Calculated properties

With DD-PBE0 on HSE06 geometries, we obtain for substitutional ruthenium on the titanium site in rutile titanium(IV) oxide (charge +1, spin 3/2, about D2h symmetry, nucleus: Ti with 6 O at 1.93 to 2.02 Å, 3.59 Å from the atom with the most spin, mean of 4 alike) (remark: hardly checked against measurements for such a metal) a ⁴⁷Ti isotropic hyperfine coupling constant of -0.84 MHz and an axial component of the ⁴⁷Ti hyperfine tensor, (A∥ − a_iso)/2 of -0.18 MHz.